Simulation summary

MgCdTe2 [Cm], (010) surface, 9.2 Å film by DFT-r2SCAN -> EA 3.39 eV